Simulation summary

compound & space group & case & theory & remark & result \\
\hline
PdBaSiGe2 & I4mm & (100) surface plane, 4.5 Å slab & LDA & - & DOS near E_F (about ±0.2 eV) 0.653 states/eV per atom \\
CoSnGe & F-43m & (110) surface plane, 18.7 Å slab & r²SCAN & doubtful: the k-mesh, or the interpolation on it, may be too coarse & DOS near E_F (about ±0.2 eV) 0.578 states/eV per atom \\
Pt2FeTa & I4/mmm & - & v2-sregTM & - & DOS near E_F (about ±0.2 eV) 0.560 states/eV per atom; avg. Fermi velocity v_F 3.928 10⁵ m/s; spin polarization near the Fermi level -44.22 %; highest spin magnetic moment among all atomic sites 2.337 μ_B \\
ZrBi & P4/nmm & (001) surface, 12.5 Å film & rMS-RPBEl & - & DOS near E_F (about ±0.2 eV) 0.607 states/eV per atom \\
Cu3FeZr4 & P4/mmm & (110) surface plane, 9.0 Å slab & PBEsol & - & DOS near E_F (about ±0.2 eV) 1.053 states/eV per atom; spin polarization near the Fermi level -3.76 %; highest spin magnetic moment among all atomic sites 0.082 μ_B \\
ZnPt2Sc & P6_3/mmc & (10-10) surface plane, 11.1 Å slab & PBEsol & - & DOS near E_F (about ±0.2 eV) 0.475 states/eV per atom \\
Ba2AuCu & Amm2 & - & HSE06 & - & DOS near E_F (about ±0.2 eV) 0.620 states/eV per atom; avg. Fermi velocity v_F 4.866 10⁵ m/s \\
Al4RuMo & Cmmm & (100) surface plane, 6.8 Å slab & PBEsol & - & DOS near E_F (about ±0.2 eV) 0.774 states/eV per atom \\
VP4 (vanadium tetraphosphide) & C2/c & - & r²SCAN & - & DOS near E_F (about ±0.2 eV) 0.454 states/eV per atom \\
WMoCr & P3m1 & (11-20) surface, 8.6 Å film & PBEsol & - & DOS near E_F (about ±0.2 eV) 0.954 states/eV per atom \\
U3Si (triuranium silicide) & I4/mcm & - & PBEsol+SOC & - & DOS near E_F (about ±0.2 eV) 2.277 states/eV per atom \\
VHfTaC3 & I4mm & (110) surface, 8.8 Å film & r2SCAN+D3(BJ) & - & DOS near E_F (about ±0.2 eV) 0.393 states/eV per atom \\